Calculated properties

## an O vacancy with added H near the interface of orthorhombic HfO2(100) on amorphous SiO2, 0.3 Å into the orthorhombic HfO2 from interface 1
HSE results
remark: one site in one model
total spin magnetization in charge state -1: 0.00 Bohr magnetons
shortest interatomic distance from the H atom to a bonded neighbour, Si, charge state -1: 1.575 angstrom
net atomic charge on the H atom from IAO population analysis, charge state -1: -0.16 e

## near-interface V_O at the 4H-SiC(1-100)/SiO2 interface, site in the amorphous SiO2 film, 4.4 Å off interface 1, CN = 2 (Si)
HSE results
remark: one site in one model
total spin magnetization in charge state +1: 1 Bohr magnetons
shortest Si-Si distance across the vacancy in charge state +1: 5.00 angstrom
Hirshfeld spin population of the most spin-polarized atom, Si, charge state +1: 0.66 Bohr magnetons